{"formula": "orthorhombic Zn₆S₅Se", "sg": "No. 25", "xc": "B1WC", "computed energy gap [eV]": 2.81}
{"formula": "tetragonal AgLaF₄", "sg": "No. 123", "xc": "DFT-PBEsol", "remark": "doubtful", "directionally averaged hole effective mass (harmonic mean) [m_0]": 6.447}
{"formula": "MoN", "sg": "P63/mmc", "xc": "DFT-r2SCAN", "unit-cell parameter a [Å]": 2.845, "lattice parameter c [Å]": 11.39, "density ρ [g/cc]": 9.142, "mean nearest-neighbor separation [Å]": 2.156, "experiment": "MoN (phase not stated): density 9180 kg/m³"}
{"formula": "rhombohedral GaAlN₂", "sg": "No. 166", "case": "+1.6% axial strain in the [112̄0] direction", "xc": "DFT-PBEsol", "remark": "without LO-TO splitting", "highest phonon wavenumber at q = 0 (without LO–TO splitting) [1/cm]": 676}
{"formula": "half-Heusler NbIrGe", "case": "-3% axial strain in the [111] direction", "xc": "r²SCAN50", "computed minimum direct band gap [eV]": 4.304}
{"formula": "monoclinic Ba₂Cu₂SSe₂", "sg": "No. 12", "xc": "DFT-PBEsol", "remark": "doubtful", "εs": 18.4}
{"formula": "rhombohedral Cd₂Zn₃Se₅", "sg": "No. 160", "case": "in the Mg₂Zn₃Se₅ lattice", "xc": "DFT-PBEsol", "frequency of the lowest Γ-point optical mode (negative values denote imaginary frequencies) [1/cm]": 23.00}
{"formula": "tetragonal TiSnO₄", "sg": "No. 119", "case": "1:1 superlattice", "xc": "DFT-r2SCAN", "density ρ [g/cc]": 5.032, "mean nearest-neighbor separation [Å]": 1.989, "unit-cell parameter a [Å]": 3.861, "lattice parameter c [Å]": 10.21, "mean interatomic distance between titanium and its 6 nearest neighbouring atoms [Å]": 1.984, "mean interatomic distance between tin and its 6 nearest neighbouring atoms [Å]": 2.046}
{"formula": "cubic Rh₂CuAl", "sg": "No. 225", "xc": "DFT-PBEsol", "formation enthalpy [eV atom⁻¹]": -0.52}
{"formula": "KIBr2", "sg": "P63/mmc", "xc": "DFT-PBEsol", "CBM effective mass [m_0]": 0.69}
{"formula": "monoclinic VAl", "sg": "No. 11", "xc": "rev-vdW-DF2", "near-Fermi-level density of states (DOS, window half-width ≈ 0.2 eV) [states/eV per atom]": 0.722, "mean magnitude of the group velocity on the Fermi surface [10⁵ m/s]": 2.578}
{"formula": "orthorhombic Ag₂CuAl", "sg": "No. 47", "xc": "DFT-r2SCAN", "near-Fermi-level density of states (DOS, window half-width ≈ 0.2 eV) [states/eV per atom]": 0.263, "mean magnitude of the group velocity on the Fermi surface [10⁵ m/s]": 11.48}
{"formula": "cubic ZrMoV₄", "sg": "No. 216", "xc": "PET-OMat-S (machine-learned potential)", "volume [Å3/atom]": 15.4}
{"formula": "rhombohedral ZnSnBr₆", "sg": "No. 148", "xc": "DFT (LDA)", "bulk modulus [GPa]": 35}
{"formula": "cubic Sr₂AgAs", "sg": "No. 225", "xc": "PET-MAD-S 1.6 (machine-learned potential)", "isotropic shear modulus μ (Hill approximation) [GPa]": 22.01, "VRH Young's modulus [GPa]": 55.33, "single-crystal elastic constant C11 [GPa]": 84.29, "single-crystal elastic constant C12 [GPa]": 14.80, "single-crystal elastic constant C44 [GPa]": 16.07, "Poisson's ratio (Hill)": 0.257}
{"formula": "MgAl₂O₄ spinel", "case": "-0.8% axial strain in the [110] direction", "xc": "rigid-ion Morse (force field)", "E(ε) − E(0) [meV/atom]": 0.424, "applied uniaxial stress (σ > 0 for tension) [GPa]": -1.822}